Computed values

1. K4ZnP2 (potassium zinc phosphide) (C2221), biaxial ε∥ = +4.5%, (001) plane: r2SCAN meta-GGA computed smallest direct gap 1.383 eV
2. Sn3GeSe8 (C2/m): PET-MAD-S 1.6+D3(BJ) (machine-learned potential) volume 25.3 Å³ per atom
3. ordered K0.5Li0.5NbO3 (C2): rSCAN (remark: doubtful) hole mass (harmonic mean over directions) 1.771 m_e
4. bcc Ni: WC net magnetic moment 0.54 μB per atom [lab value: Ni (bcc, Im-3m): saturation moment per atom = 0.52 μB (film under 3.5 nm thick on GaAs(001))]
5. B2Nb2SO7 (Cm), biaxial ε∥ = -2%, (010) plane: PET-OMat-S (machine-learned potential) volume 10.2 Å³ per atom
6. ordered Ga0.75Al0.25P (R3m), biaxial ε∥ = +2.4%, (0001) plane: GGA-PBE strain normal to the (0001) plane -0.997 %
7. Al4YBN6 (P3m1): r2SCAN meta-GGA computed band gap 3.02 eV
8. orthorhombic Sr2Si, biaxial ε∥ = +0.75%, (010) plane: DFT-LDA computed smallest direct gap 0.261 eV